Computed values

Within HSE, cubic antiperovskite Ca3SbN is found to have a theoretical VBM–CBM gap of 1.10 eV.
Ca2Nb2O7 (No. 2) was studied in HSE, where its theoretical direct band gap equals 5.60 eV.
Within r²SCAN, Cu2NiSnO4 (No. 10) is found to have a magnetic moment of 0.00 μB/atom.
Within r²SCAN, ordered ScMg0.75Zn0.25 (No. 123) is found to have a formation enthalpy of -0.12 eV atom⁻¹.